According to r²SCAN+rVV10, monoclinic La₆As₂P₃S [C2/m, No. 12] has a resistivity times mean free path along worst axis of 49.4 ×10⁻¹⁶ Ω m².